Simulation summary

According to r2SCAN, an O vacancy with added 2 H near the interface of amorphous HfO2 on amorphous InGaZn4O7 (0.9 Å into the amorphous InGaZn4O7 from interface 2) (remark: one site in one model; shallow levels aren't counted; the passivant doesn't stay bonded at the defect; a nearby site is lower; a lower state of another sort isn't counted; includes a wider rearrangement of the stack) has a thermodynamically stable charge state with EF at the valence band maximum of amorphous InGaZn4O7 of 4 e and a most stable charge state when EF lies at the CBM of a-InGaZn4O7 of 2 e.
At the HSE06 level, O interstitial near the amorphous Al2O3/amorphous InGaZn4O7 interface (7.0 Å into the amorphous InGaZn4O7 from interface 2, bonded to 1 In + 3 Zn at charge +2, bonded to 1 Ga + 2 In + 1 Zn at charge -2) (remark: one site in one model; shallow levels aren't counted; the defect moves or rebonds away from this site) shows a thermodynamically stable charge state with EF at the valence band maximum of amorphous InGaZn4O7 of 2 e and a most stable charge state when EF lies at the CBM of a-InGaZn4O7 of -2 e.